{"compound": "FrAgCu2Se2", "space_group": "C2/m, monoclinic", "system": "-2% biaxial strain in the (010) plane", "method": "GGA-PBEsol", "calculated minimum direct energy gap [eV]": 1.547}
{"compound": "Cu2O", "space_group": "Pn-3m", "system": "at 2 GPa", "method": "HSE", "calculated minimum direct energy gap [eV]": 2.011, "experimental value": "Cu2O (Pn-3m) at ambient pressure: band gap = 2.02 eV"}
{"compound": "SnSi7", "space_group": "Pmm2", "method": "TASK", "calculated minimum direct energy gap [eV]": 0.862}
{"compound": "Cd2Zn3S2Se3", "space_group": "R3m", "system": "+1% biaxial strain in the (11-20) plane", "method": "AM05", "calculated minimum direct energy gap [eV]": 0.632}